Computed values

| Crystal | Symmetry | Case | Method | Remark | Result |
|---|---|---|---|---|---|
| Ta4NbWP6 | No. 44 | neutral Nb-on-Ta antisite defect (site 2 of 4), 36 atoms per supercell | DFT (r2SCAN) | - | mean outward NN displacement Δr around the defect 0.004 Å; maximum atomic displacement in the host lattice 0.004 Å |
| PtSbSe | P3m1 | - | hybrid DFT (HSE06) | - | mean density of states in a window of roughly ±0.4 eV centred on E_F 0.337 states/eV per atom |
| Hg4SSeTe2 | No. 115 | - | PET-OMat-S (machine-learned potential) | - | volume 32.8 Å^3/atom |
| Ti2GeO6 | No. 15 | - | PBEsol+DMFT | - | largest lasting magnetic moment of any d shell in the paramagnetic regime 0.000 Bohr magnetons; largest instantaneous d-shell magnetic moment 1.199 Bohr magnetons |
| Ga3NP2 | I-4m2 | - | DFT (PBEsol) | - | volume 16.8 Å^3/atom |
| CuSnSb | No. 216 | Cu-site Cd, 1-in-8 replacement | DFT (PBEsol) | doubtful | ΔE_sub 0.52 eV |
| YAlN2 | No. 33 | (1 0 0) surface plane, 11.9 Å thick film | optB88-vdW | - | electron affinity (EA) 1.56 eV |
| MgPtGa3 | I4mm | - | MS-B86bl | - | mean density of states in a window of roughly ±0.2 eV centred on E_F 0.333 states/eV per atom |
| BaVSn2F8 | No. 2 | - | SevenNet-l3i5 (machine-learned potential) | - | volume 17.4 Å^3/atom |
| Mg2Rh2Zn | No. 127 | (1 0 1) surface plane, 13.2 Å thick film | hybrid DFT (HSE06) | doubtful: it includes the strain energy of another functional's geometry | surface energy 1.66 J m-2 |
| Rh2ZnIn5 | No. 84 | (0 0 1) surface plane, 10.7 Å thick film | hybrid DFT (HSE06) | doubtful: it includes the strain energy of another functional's geometry | surface energy 1.29 J m-2 |
| Cd3HgSe2Te2 | Pm | neutral Se vacancy (next to 3 Cd and 1 Hg), 32-atom cell | hybrid DFT (HSE06) | - | calculated maximum bandgap in the neighbourhood of the Fermi energy 1.260 eV; calculated energy separation between the highest filled and lowest empty states 1.260 eV |